DFT results

compound; space group; system; functional; remark; result
the gas-phase reaction Cu(dmp) → Cu + dmp; -; dmp: 3-dimethylaminopropyl; ωB97M-V//PBE0-D3(BJ); not checked against measurements; "bond dissociation enthalpy, ΔH_298 247.4 kJ/mol; Gibbs free energy change of the reaction at 298 K and 1 bar 204 kJ/mol; Gibbs free energy change of the reaction at 500 K and 1 bar 174 kJ/mol; Gibbs free energy change of the reaction at 700 K and 1 bar 144 kJ/mol"
a single W adatom on bare RuAl(110); -; -; transition-state theory on r²SCAN+rVV10 with rev-vdW-DF2's prefactor; "this method missed its lab check on barriers; the program warned about an electronic state; the slab's magnetism may be an artefact"; "single-path hopping rate in the most favorable direction at 25 °C 7e-17 s⁻¹; single-path hopping rate in the most favorable direction at 100 °C 3.9e-11 s⁻¹; single-path hopping rate in the most favorable direction at 250 °C 0.00014 s⁻¹; single-path hopping rate in the most favorable direction at 400 °C 0.58 s⁻¹"
Si-Si bond oxidation by peracetic acid in water (Si cluster model SiH2(OH)-Si(SiH3)3); -; 3 further explicit waters, etchant at 1 mol/L, an alternative to the lowest path found, multistep oxidation; r²SCAN-D4/SMD//B3LYP-D4; this method missed its lab check; Gibbs free energy barrier at 25 °C (largest rise from the reactants or any preceding minimum) 53.6 kJ/mol
substitutional N at the O site in a-InGaZnO with In:Ga:Zn = 1:3:2; -; at an O site originally bonded to Ga at 1.84 Å, Zn at 1.89 Å, In at 2.16 Å; HISS; "a learned potential made the glass; not checked against measurements, and a related check on crystals missed; a single hole may be bound too weakly; one site in one model; may include the glass's own relaxation"; "(0/+) defect level below the bottom of the conduction band 2.16 eV; (−/0) defect level below the bottom of the conduction band 0.94 eV; (0/+) defect level above the top of the valence band 1.54 eV; (−/0) defect level above the top of the valence band 2.76 eV"
oxidation by aqueous H2O2 of the Si–Si bond in silicon modeled as a Si(SiH3)2F–SiH3 cluster; -; 3 further explicit waters, etchant at 1 mol/L, multistep oxidation; r²SCAN-D4/SMD//B3LYP-D4; this method missed its lab check; "G_rel of the reactant complex (RC) at 25 °C, with the infinitely separated reactants set to zero 28.8 kJ/mol; ΔG(INT) vs. separated reactants (adduct, 25 °C) 41.5 kJ/mol; ΔG(TS2) vs. separated reactants (Si–O formation, Si–Si and O–O scission, H transfer, 25 °C) 39.8 kJ/mol; ΔGPC relative to isolated reactants (T = 25 °C) -484.3 kJ/mol"
BH2OC(CH3)(CHC(CH3)(O)) adsorbate on Mo(321); -; -; detailed balance with unit sticking on RPBE//rev-vdW-DF2; the same calculation in rev-vdW-DF2 missed its lab check on binding energies; "lg(k_des/s⁻¹) at T = 200 °C -1.3; lg(k_des/s⁻¹) at T = 300 °C 2.2; lg(k_des/s⁻¹) at T = 400 °C 4.7"
3C-carborundum; F-43m, No. 216; substitutional Ni on the Si site (Ni_Si), charge -1, 3 unpaired electrons, no free-carrier scattering, 1e20 defects/cm³; r²SCAN + T-matrix and Boltzmann transport; "this method missed its lab check on dopants that give free carriers; the defect's scattering is probably a little low; leaves out scattering by the defect's spin or reorientation"; "mode-averaged phonon-defect scattering rate at 2 THz with only the interatomic force constants (IFCs) perturbed 0.043 ns⁻¹; mode-averaged phonon-defect scattering rate at 3 THz with only the interatomic force constants (IFCs) perturbed 0.23 ns⁻¹; mode-averaged phonon-defect scattering rate at 4 THz with only the interatomic force constants (IFCs) perturbed 0.78 ns⁻¹; mode-averaged phonon-defect scattering rate at 6 THz with only the interatomic force constants (IFCs) perturbed 6.4 ns⁻¹; mode-averaged phonon-defect scattering rate at 8 THz with only the interatomic force constants (IFCs) perturbed 72 ns⁻¹; mode-averaged phonon-defect scattering rate at 12 THz with only the interatomic force constants (IFCs) perturbed 65 ns⁻¹"
bare TiN(100) slab; -; "reaction AlMe2(OiPr) → C5H12AlO* + H* (by C-H scission, with the H going to the surface's N; AlMe2(OiPr) = isopropoxodimethylaluminium), 1.16 nm² cell"; optB88-vdW//r²SCAN+rVV10; not checked against measurements; ΔE_rxn (separated reactants → adsorbed products) -1.30 eV
gas-phase reaction TiCp2Cl2 + H2O → TiCp2Cl(OH) + HCl; -; -; PBE0-D3(BJ); "not checked against measurements; the barrier from the reactants' complex may be much higher"; "Δ‡H (one step, 298 K, from separated reactants) 87.0 kJ/mol; entropy change from separated reactants to the transition state of one step (298 K, 1 bar) -160 J/(mol K)"
InGaZnO4 with an amorphous structure; -; "O atom (bonded to 1 In, 2 Ga and 1 Zn; 3.80 Å from the defect) at interstitial H (charge +1; as a hydroxyl; nearest metals Zn at 2.2 Å, In at 2.5 Å, In at 2.6 Å, Ga at 2.6 Å and In at 2.7 Å)"; HSE06 on r²SCAN geometries; "such values missed their lab check; a learned potential made the glass"; ¹⁷O QCC (C_Q) 3.84 MHz
the Σ51 (551)[1-10] symmetric tilt grain boundary in rock-salt MgO; -; -; r2SCAN meta-GGA; "from thin grains and few k-points, so it can be tenths of an eV off; a lower structure may exist"; "highest occupied level relative to the bulk VBM 0.11 eV; energy of the lowest empty state relative to the bulk conduction-band edge -1.53 eV"
monoclinic zirconium(IV) oxide; -; substitutional Ta on the Zr site (Ta_Zr), in its lowest form at each charge; HSE06 hybrid DFT; "the supercell may bias an open shell's anisotropy; not checked against measurements"; "change in defect formation energy at -1.5% volumetric strain under hydrostatic deformation, charge state 0 -39 meV; change in defect formation energy at +1.5% volumetric strain under hydrostatic deformation, charge state 0 44 meV; ΔE_form (-2% biaxial strain, (001) plane, q = 0) -119 meV; ΔE_form (+2% biaxial strain, (001) plane, q = 0) 88 meV; change in defect formation energy at -1% strain under uniaxial stress along [100], charge state 0 -12 meV; change in defect formation energy at +1% strain under uniaxial stress along [100], charge state 0 11 meV"